Computed values

Calculations on Si6C5Ge in Cm with PET-OMAD-S (machine-learned potential) yield an atomic volume of 11.8 Å³ per atom.

Calculations on the potassium bismuth sulfide KBiS2 in R-3m with DFT-r2SCAN yield a lowest optical phonon frequency at Γ (imaginary shown as negative) of 61.10 1/cm.

With PBE+D3(BJ), we obtain for ordered In0.5Ga0.5S in R3m an average electron effective mass of 0.16 m_e.

With RPBE, we obtain for the cadmium mercury sulfide CdHg2S3 in Imm2 a compression modulus of 58 GPa.

Calculations on GaAlBAs3 in P3m1 (+0.8% biaxial strain in the (0001) plane) with SevenNet-0 (machine-learned potential) yield a lowest optical phonon frequency at Γ (imaginary shown as negative) of 60.62 1/cm.

With DFT-PBEsol, we obtain for WMoN2 in P3m1 (+1% uniaxial strain along [11-20]) a near-Fermi-level density of states (DOS, window half-width ≈ 0.2 eV) of 0.682 states/eV per atom.

Calculations on Cs2CdS2O6 in R-3m with DFT-PBEsol yield an atomic volume of 17.4 Å³ per atom.

With DFT-HSE06, we obtain for the zirconium sulfide ZrS3 in P2_1/m a calculated E_g (direct) of 2.045 eV. In experiments on it, the smallest direct gap is 2.57 eV (ZrSe3 type, single crystal, E perpendicular to b, optical absorption).